DFT results

With PBEsol, we obtain for phosphorus grain boundary diffusion in fcc iridium at the Σ9 (221)[11̄0] symmetric tilt GB (remark: the same calculation in r2SCAN missed its lab check) a diffusion barrier of the P_IrV_Ir pair along [11̄0] of 1.33 eV, a diffusion barrier of the P_IrV_Ir pair along [114̄] of 1.49 eV, an Em^[11̄0] (P interstitial/interstitialcy) of 0.86 eV and an Em^[114̄] (P interstitial/interstitialcy) of 4.23 eV.